First-principles data

* sapphire (Al2O3), Mg_Al–Cu_i complex, ground-state configuration in each charge state: r²SCAN (remark: the supercell may bias an open shell's anisotropy; not checked against measurements) strain derivative of the defect formation energy, dE_f/dε, for biaxial tension in the (001) plane, q = +1, EF at the VBM -103 meV/%, lowest slope of formation energy vs. tensile strain among defect orientations, uniaxial stress along [100], charge +1, Fermi level at the valence band maximum -55 meV/%, formation energy change per unit tensile strain under [100] uniaxial stress, highest value over orientations, q = +1, EF at the valence band maximum -7 meV/%
* monoclinic HfO2 (P21/c), F on O's site next to Y on Hf's site, in its lowest form at each charge: HSEsol (remark: the supercell may bias an open shell's anisotropy; not checked against measurements) strain derivative of the defect formation energy, dE_f/dε, for biaxial tension in the (001) plane, q = -1, EF at the VBM -143 meV/%, strain sensitivity of the charged-state formation energy at the VBM, q = -1, uniaxial tensile stress along [100], signed per unit tensile strain -119 meV/%